formula	system	theory	remark	⁶⁷Zn quadrupole coupling C_Q (eQV_zz/h) [MHz]
low-density amorphous InGaZnO4 (4.75 g/cm³)	Zn atom (bonded to 4 O; 3.02 Å from the defect) at interstitial H (charge -1; as a hydroxyl; nearest metals Ga at 2.3 Å, Zn at 2.5 Å, Ga at 2.7 Å, Ga at 2.8 Å and Zn at 3.0 Å)	HSE06 on r2SCAN geometries	such values missed their lab check; a learned potential made the glass; it may ionize in a larger cell; metals trap two of the electrons, and in HSE06 such forms are almost never as stable as charge +1; includes a lasting rearrangement of the glass	-29.6